At the ωB97M-V//ωB97X-D3(BJ) level, the polar dissociation of an isolated Hf(SH)₄ molecule to Hf(SH)₃⁺ and SH⁻ by electron impact (remark: not checked against measurements) shows a thermodynamic energy threshold E_thr at 0 K of 8.84 eV. At the r2SCAN-D4//ωB97X-D3(BJ) level, the gas-phase ion-pair formation e⁻ + HfCl3(OPh) → HfCl3⁺ + OPh⁻ + e⁻ (remark: not checked against measurements) shows a thermodynamic energy threshold E_thr at 0 K of 10.07 eV. According to CCSD(T)//ωB97X-D3(BJ), gas-phase dissociative attachment (e + GeO(OH)₂ → OH⁻ + GeO(OH)) (remark: not checked against measurements) has a thermodynamic energy threshold E_thr at 0 K of 2.25 eV. At the ωB97M-V//ωB97X-D3(BJ) level, the gas-phase dissociative ionization e⁻ + SiI(OMe)3 → SiI(OMe)2⁺ + OCH3 + 2 e⁻ (remark: not checked against measurements) shows a thermodynamic energy threshold E_thr at 0 K of 11.57 eV. According to r2SCAN-D4//ωB97X-D3(BJ), electron ionization of gaseous SiH(SH) with neutral loss of SiH to leave SH⁺ and 2 free electrons (remark: not checked against measurements) has a thermodynamic energy threshold E_thr at 0 K of 14.17 eV. At the PBE0-D3(BJ)//ωB97X-D3(BJ) level, the gas-phase dissociative electron attachment e⁻ + TeH(tBu) → Te(tBu) + H⁻ (remark: not checked against measurements) shows a thermodynamic energy threshold E_thr at 0 K of 2.08 eV. According to r2SCAN-D4//ωB97X-D3(BJ), the gas-phase dissociative ionization e⁻ + LaMe2 → LaMe⁺ + CH3 + 2 e⁻ (remark: not checked against measurements) has a thermodynamic energy threshold E_thr at 0 K of 7.81 eV. At the B2GP-PLYP-D3(BJ)//ωB97X-D3(BJ) level, the polar dissociation of an isolated HfF₃(OH) molecule to HfF₃⁺ and OH⁻ by electron impact (remark: not checked against measurements) shows a thermodynamic energy threshold E_thr at 0 K of 12.12 eV. At the PBE0-D3(BJ)//ωB97X-D3(BJ) level, the gas-phase dissociative ionization e⁻ + Mo(NtBu)Me2 → MoMe2⁺ + NtBu + 2 e⁻ (remark: not checked against measurements) shows a thermodynamic energy threshold E_thr at 0 K of 11.72 eV. At the PBE0-D3(BJ)//ωB97X-D3(BJ) level, the gas-phase dissociative ionization e⁻ + GaMeF2 → GaMeF⁺ + F + 2 e⁻ (remark: not checked against measurements) shows a thermodynamic energy threshold E_thr at 0 K of 12.62 eV. According to r2SCAN-D4//ωB97X-D3(BJ), the gas-phase dissociative ionization e⁻ + Si(O)Me2 → Si(O)Me⁺ + CH3 + 2 e⁻ (remark: not checked against measurements) has a thermodynamic energy threshold E_thr at 0 K of 11.61 eV. According to PBE0-D3(BJ)//ωB97X-D3(BJ), the gas-phase ion-pair formation e⁻ + PtCp(OH) → PtCp⁺ + OH⁻ + e⁻ (remark: not checked against measurements; a ground state's spin is unsure) has a thermodynamic energy threshold E_thr at 0 K of 9.24 eV.